{"compound": "Na4MgSi2Se6", "space_group": "C2", "method": "r2SCAN meta-GGA", "rigidity modulus [GPa]": 21, "E [GPa]": 51}
{"compound": "Pd6Au5Bi", "space_group": "Immm", "method": "r2SCAN meta-GGA", "rigidity modulus [GPa]": 37, "E [GPa]": 103}
{"compound": "K(HF)(H2PO4)", "space_group": "P21/c", "method": "r2SCAN meta-GGA", "rigidity modulus [GPa]": 10, "E [GPa]": 25}
{"compound": "Ca2Pt7GaP3", "space_group": "I-4m2", "method": "r2SCAN meta-GGA", "rigidity modulus [GPa]": 53, "E [GPa]": 143}